## tetragonal KLiZnTe$_{2}$ (I$\bar{4}$m2)
DFT-LDA results
compression modulus: 31 GPa

## rock-salt HgS (Fm$\bar{3}$m)
DFT-LDA results
compression modulus: 92 GPa
measured: HgS (cinnabar): bulk modulus = 19.4 GPa (isothermal, powder XRD)

## InAl5SbAs5 (Pmm2)
r2SCAN meta-GGA results
compression modulus: 69 GPa

## cubic KCaTa$_{2}$O$_{6}$ (Fm$\bar{3}$m)
DFT (PBEsol) results
compression modulus: 205 GPa

## monoclinic CdAsI (P2$_{1}$/m), lattice parameters set to CdSbI values
rVV10 results
compression modulus: 7 GPa

## monoclinic MgCuAlTe$_{3}$ (Cm)
r2SCAN meta-GGA results
compression modulus: 48 GPa

## V3IrGaTe8 (R3m)
SevenNet-0 (machine-learned potential) results
compression modulus: 43 GPa

## ScNiLiAl (F-43m)
DFT (PBEsol) results
compression modulus: 94 GPa

## tetragonal Pt$_{8}$Cu (I4/mmm)
r2SCAN meta-GGA results
compression modulus: 261 GPa

## tetragonal FeRhPdMn (I$\bar{4}$m2)
PET-OMat-S (machine-learned potential) results
remark: doubtful: it relaxed to a cell whose proportions differ from the given one's by over 8%
compression modulus: 143 GPa

## CaRuFeP2 (I-4m2)
MACE-MPA-0 (machine-learned potential) results
compression modulus: 84 GPa

## monoclinic C$_{2}$H$_{12}$F$_{6}$N$_{6}$Ti (C2/m)
SevenNet-0+D3(BJ) (machine-learned potential) results
compression modulus: 22 GPa

## monoclinic MgMnCl$_{4}$ (P2/m)
r2SCAN+rVV10 results
compression modulus: 24 GPa

## trigonal Fe$_{2}$Co$_{9}$Pd (P3m1)
MACE-MPA-0 (machine-learned potential) results
compression modulus: 171 GPa

## GaAlB2As4 (Ima2)
PET-OMat-S (machine-learned potential) results
compression modulus: 86 GPa

## trigonal Pt$_{2}$Ni$_{3}$In$_{4}$ (P3m1)
r2SCAN meta-GGA results
compression modulus: 124 GPa